We ran r²SCAN-D4/SMD//B3LYP-D4 with no outer waters on the aqueous conversion of [Ce(H2PO4)(OH)(H2O)6]²⁺ (dodecahedral, singlet, ligand bound by 1 phosphoryl O, protonated at phosphoryl O ×2) to [Ce(H2PO4)(OH)(H2O)5]²⁺ (square antiprismatic, singlet, ligand bound by 2 phosphoryl O, protonated at phosphoryl O ×2) (balanced by liquid water; ligand, in any protonation state: phosphate) (remark: not checked against measurements) and found that its standard Gibbs energy change at 25 °C is 1.4 kJ/mol. We ran r²SCAN-D4/SMD//B3LYP-D4 with no outer waters on the aqueous conversion of [Ni(C3H4N2)(OH)(H2O)4]⁺ (octahedral, triplet, ligand bound by 1 ring N, protonated at ring N) to [Ni(C3H4N2)(OH)(H2O)3]⁺ (square pyramidal, triplet, ligand bound by 1 ring N, protonated at ring N) (balanced by liquid water; ligand, in any protonation state: pyrazole) (remark: not checked against measurements) and found that its standard Gibbs energy change at 25 °C is 20.6 kJ/mol. We ran PBE0-D3(BJ)/SMD//B3LYP-D4 with no outer waters on the aqueous conversion of [Fe(H2PO2)(H2O)5]²⁺ (octahedral, sextet, ligand bound by 1 O) to [Fe(H3PO2)(OH)(H2O)4]²⁺ (octahedral, sextet, ligand bound by 1 O, protonated at O) (balanced by liquid water; ligand, in any protonation state: hypophosphite) (remark: not checked against measurements) and found that its standard Gibbs energy change at 25 °C is 3.8 kJ/mol. When the aqueous conversion of [SbCl3(OH)]⁻ (seesaw, singlet) to [SbCl3(OH)(H2O)]⁻ (square pyramidal, singlet) (stoichiometry completed with H₂O(l)) is calculated with ωB97M-V/SMD//B3LYP-D4 with 12 explicit outer waters and a learned potential's vibrations (remark: not checked against measurements; unsure by about 10 kJ/mol), the standard Gibbs energy change at 25 °C is 7.0 kJ/mol. We ran PBE0-D3(BJ)/SMD//B3LYP-D4 with no outer waters on the aqueous conversion of [MoO2(C3H3O4)(OH)(H2O)] (distorted octahedral, singlet, ligand bound by 2 carboxyl O, protonated at carboxyl O) to [MoO2(C3H3O4)(OH)(H2O)] (octahedral, singlet, ligand bound by 2 carboxyl O, protonated at carboxyl O) (ligand, in any protonation state: malonate) (remark: not checked against measurements) and found that its standard Gibbs energy change at 25 °C is -1.9 kJ/mol. We ran LC-ωPBE-D3(BJ)/SMD//B3LYP-D4 with no outer waters on the aqueous conversion of [Ti(H2O)7]⁴⁺ (capped trigonal prismatic, singlet) to [Ti(H2O)8]⁴⁺ (square antiprismatic, singlet) (balanced by liquid water) (remark: not checked against measurements) and found that its standard Gibbs energy change at 25 °C is 13.3 kJ/mol. When the aqueous conversion of [Pb(H2O)6]²⁺ (distorted pentagonal pyramidal, singlet) to [Pb(H2O)4]²⁺ (seesaw, singlet) (balanced by liquid water) is calculated with LC-ωPBE-D3(BJ)/SMD//B3LYP-D4 with no outer waters (remark: not checked against measurements), the standard Gibbs energy change at 25 °C is -10.1 kJ/mol. When the aqueous conversion of [Cu(C2H8N2)(H2O)3]²⁺ (square pyramidal, doublet, ligand bound by 2 amine N) to [Cu(C2H8N2)(H2O)4]²⁺ (octahedral, doublet, ligand bound by 2 amine N) (balanced by liquid water; ligand, in any protonation state: ethylenediamine) is calculated with LC-ωPBE-D3(BJ)/SMD//B3LYP-D4 with no outer waters (remark: not checked against measurements), the standard Gibbs energy change at 25 °C is 7.5 kJ/mol. We ran LC-ωPBE-D3(BJ)/SMD//B3LYP-D4 with no outer waters on the aqueous conversion of [Ce(NH2O)(H2O)6]²⁺ (distorted dodecahedral, doublet, ligand bound by 1 O on N and 1 amine N) to [Ce(NH2O)(H2O)7]²⁺ (capped square antiprismatic, doublet, ligand bound by 1 O on N and 1 amine N) (balanced by liquid water; ligand, in any protonation state: hydroxylamine) (remark: not checked against measurements) and found that its standard Gibbs energy change at 25 °C is 6.6 kJ/mol. We ran r²SCAN-D4/SMD//B3LYP-D4 with no outer waters on the aqueous conversion of [Fe(C4H5NO4)(H2O)3]⁺ (octahedral, sextet, ligand bound by 1 amine N and 2 carboxyl O) to [Fe(C4H6NO4)(OH)(H2O)2]⁺ (octahedral, sextet, ligand bound by 1 amine N and 2 carboxyl O, protonated at carboxyl O) (balanced by liquid water; ligand, in any protonation state: L-aspartate) (remark: not checked against measurements) and found that its standard Gibbs energy change at 25 °C is 11.2 kJ/mol. When the aqueous conversion of [Hg(C2H5NO2)(OH)]⁺ (distorted T-shaped, singlet, ligand bound by 1 amine N and 1 carboxyl O, protonated at carboxyl O) to [Hg(C2H5NO2)(OH)(H2O)]⁺ (T-shaped, singlet, ligand bound by 1 carboxyl O, protonated at amine N) (balanced by liquid water; ligand, in any protonation state: glycinate) is calculated with LC-ωPBE-D3(BJ)/SMD//B3LYP-D4 with no outer waters (remark: not checked against measurements), the standard Gibbs energy change at 25 °C is 13.7 kJ/mol. We ran LC-ωPBE-D3(BJ)/SMD//B3LYP-D4 with no outer waters on the aqueous conversion of [Hf(HO2)(O2)(OH)3(H2O)]²⁻ (distorted pentagonal bipyramidal, singlet, ligand bound by 3 O, protonated at O) to [Hf(HO2)(O2)(OH)3]²⁻ (trigonal prismatic, singlet, ligand bound by 3 O, protonated at O) (balanced by liquid water; ligand, in any protonation state: peroxide) (remark: not checked against measurements) and found that its standard Gibbs energy change at 25 °C is -9.1 kJ/mol.